r²SCAN predicts that Y$_{3}$Ni$_{8}$Zn in R3m, rhombohedral has a states at the Fermi level of 0.62 per eV per atom.
r²SCAN gives NaCu(IO3)3 in P-1 a Curie temperature of 1.3 K, a mean field temperature of 2.9 K, a Curie Weiss temperature of -2.4 K and a magnon bandwidth of 1.9 meV.
r2SCAN+U gives Y$_{2}$MgCoO$_{6}$ in R-3, rhombohedral an energy above hull of 59 meV/atom and a density of 5.57 g/cm³.
r²SCAN predicts that Cs$_{2}$YbF$_{5}$ in C2/m, monoclinic has a volume of 21 Å³/atom.
r²SCAN gives SrLaAg$_{2}$ in Amm2, orthorhombic a width of hyperbolic range of 0.00 eV and a mean interband ε2 from 800 to 2500 nm of 37.
r2SCAN+U predicts that BaVF$_{5}$ in P2$_{1}$2$_{1}$2$_{1}$, orthorhombic has a theoretical band gap of 1.9 eV.
r²SCAN predicts that NbMn$_{4}$P$_{2}$ in P4$_{2}$/mnm, tetragonal has a nearest neighbours (Mn–P) of 2.26 Å and a nearest neighbours (Nb–P) of 2.77 Å.
r2SCAN+rVV10 gives Ba6ZnN2 in C2/m a nearest neighbours (Ba–N) of 2.50 Å and a nearest neighbours (Ba–Zn) of 3.39 Å.
r²SCAN predicts that Mg$_{3}$Ni$_{2}$Ag in P4/mmm, tetragonal has a bulk modulus of 84 GPa.
r²SCAN gives InW$_{4}$Se$_{8}$ in F-43m, cubic a nearest neighbours (W–Se) of 2.48 Å and a nearest neighbours (In–Se) of 2.54 Å.
HSE06 gives K$_{3}$Cu$_{2}$HP$_{4}$O$_{14}$ in P-1, triclinic a theoretical band gap of 4.4 eV.
r2SCAN+rVV10 predicts that NaTlSe in Pnma, orthorhombic has a field gradient Vzz (Na) of -0.58 ×10²¹ V/m², a field gradient's asymmetry (Na) of 0.53, a quadrupole coupling size (Na) of 1.46 MHz, a highest NQR line (Na) of 0.763 MHz, a field gradient Vzz (Tl) of -5.41 ×10²¹ V/m² and a field gradient's asymmetry (Tl) of 0.31.